First-principles data

We ran r²SCAN on cuprite-structure Ag2O and found that its calculated E_g is 0.29 eV. Measurements on Ag2O (Pn-3m) find a band gap of 1.2 eV (300 K).

We ran GGA-PBEsol on Hf5NbN6 [P-3m1, trigonal] ((0001) in-plane biaxial strain of -1%) and found that its calculated E_g is 0.00 eV.

We ran LDA on ordered Hf0.5Zr0.5O2 [Pc, monoclinic] (+1% uniaxial strain parallel to [001]) and found that its calculated E_g is 3.73 eV.

We ran HSE06@PBE on rutile MgF2 and found that its calculated E_g is 9.11 eV. As measured, it has a band gap of 12.2 eV.